formula  case  method  remark  result
rutile GeO2 (P42/mnm) with Sn on 4.17% of the Ge sites (1.5×10²¹ cm⁻³)  periodic array of neutral dopants, at the undoped r2SCAN lattice, no spin-orbit coupling  LAK on r²SCAN geometries  not checked against measurements  host-core-aligned shift of the valence band maximum (VBM) with doping -0.015 eV; retained spectral weight at the valence band maximum (VBM) 99 %; Sn character at the top of the valence band 0.0 %; EC(doped) − EC(undoped) with the host cores aligned 0.090 eV; Bloch character retained by the conduction band edge 99 %; Sn share of the CB edge 2.2 %
F-43m AlP with [Si_Al] = 1.5×10²¹ cm⁻³ (6.25% of Al sites)  without spin-orbit coupling, periodic arrangement of neutral dopant atoms, undoped bulk r2SCAN cell dimensions  r2SCAN  not checked against measurements  host-core-aligned shift of the valence band maximum (VBM) with doping -0.059 eV; retained spectral weight at the valence band maximum (VBM) 98 %; Si character at the top of the valence band 0.7 %; EC(doped) − EC(undoped) with the host cores aligned -0.094 eV; Bloch character retained by the conduction band edge 98 %; Si share of the CB edge 6.4 %
2H-MoS2 (P63/mmc) with Sb on 1% of the S sites (3.7×10²⁰ cm⁻³)  bulk layered crystal, periodic array of neutral dopants, at the undoped r2SCAN+rVV10 lattice, no spin-orbit coupling  r²SCAN on r²SCAN+rVV10 geometries  not checked against measurements  host-core-aligned shift of the valence band maximum (VBM) with doping 0.040 eV; retained spectral weight at the valence band maximum (VBM) 97 %; Sb character at the top of the valence band 1.7 %; EC(doped) − EC(undoped) with the host cores aligned 0.004 eV; Bloch character retained by the conduction band edge 98 %; Sb share of the CB edge 0.3 %
Ge-substituted AlAs (F-43m, 3.12% Ge occupancy on the As site, 6.8×10²⁰ cm⁻³)  without spin-orbit coupling, periodic arrangement of neutral dopant atoms, undoped bulk r2SCAN cell dimensions  r2SCAN  not checked against measurements  host-core-aligned shift of the valence band maximum (VBM) with doping 0.186 eV; retained spectral weight at the valence band maximum (VBM) 81 %; Ge character at the top of the valence band 15 %; EC(doped) − EC(undoped) with the host cores aligned 0.042 eV; Bloch character retained by the conduction band edge 99 %; Ge share of the CB edge 1.0 %
HfS2 (P-3m1) with V on 2.08% of the Hf sites (3.1×10²⁰ cm⁻³)  bulk layered crystal, periodic array of neutral dopants, at the undoped r2SCAN+rVV10 lattice, no spin-orbit coupling  TASK on r²SCAN+rVV10 geometries  not checked against measurements  host-core-aligned shift of the valence band maximum (VBM) with doping 0.010 eV; retained spectral weight at the valence band maximum (VBM) 98 %; V character at the top of the valence band 0.8 %; Ev(minority spin) − Ev(majority spin) -0.005 eV; EC(doped) − EC(undoped) with the host cores aligned 0.022 eV; Bloch character retained by the conduction band edge 82 %
tetragonal SnO2 (P42/mnm) with 4.17% of the Sn atoms replaced by V (1.1×10²¹ cm⁻³)  without spin-orbit coupling, periodic arrangement of neutral dopant atoms, undoped bulk r2SCAN cell dimensions  r2SCAN  not checked against measurements  host-core-aligned shift of the valence band maximum (VBM) with doping 0.041 eV; retained spectral weight at the valence band maximum (VBM) 98 %; V character at the top of the valence band 0.0 %; Ev(minority spin) − Ev(majority spin) -0.013 eV; EC(doped) − EC(undoped) with the host cores aligned 0.128 eV; Bloch character retained by the conduction band edge 96 %
Zn2SnO4 (P4122) with a 6.25% Mo fraction on the Sn sublattice (7.7×10²⁰ cm⁻³)  without spin-orbit coupling, periodic arrangement of neutral dopant atoms, undoped bulk r2SCAN cell dimensions  LAK on r²SCAN geometries  not checked against measurements  host-core-aligned shift of the valence band maximum (VBM) with doping -0.006 eV; retained spectral weight at the valence band maximum (VBM) 98 %; Mo character at the top of the valence band 0.2 %; Ev(minority spin) − Ev(majority spin) 0.008 eV; EC(doped) − EC(undoped) with the host cores aligned 0.073 eV; Bloch character retained by the conduction band edge 97 %
diamond (Fd-3m) with 0.781% of the C atoms replaced by Te (1.4×10²¹ cm⁻³)  without spin-orbit coupling, r2SCAN cell size and shape kept as before doping, periodically spaced neutral dopants, local point group 3m  LAK on r²SCAN geometries  not checked against measurements; another form is close in energy, and other methods may prefer it  host-core-aligned shift of the valence band maximum (VBM) with doping 0.062 eV; retained spectral weight at the valence band maximum (VBM) 93 %; Te character at the top of the valence band 3.8 %